DFT results

Within a learned potential, on slabs that it relaxed and DFT didn't, monoclinic BaBiO3 (C2/m) is found to have a mean surface energy γ of the equilibrium morphology (slabs relaxed by ML force field, not by DFT) of 0.77 J/m2, a fractional contribution of the dominant facet family to the Wulff surface area, using MLFF-relaxed rather than DFT-relaxed slabs of 25 %, a Wulff shape flatness (MLIP-relaxed slabs, no DFT relaxation) of 1.06, a Wulff shape elongation (MLIP-relaxed slabs, no DFT relaxation) of 1.048 and a sphericity Ψ of the Wulff construction from slabs optimized with a machine-learned interatomic potential and not with DFT of 0.95.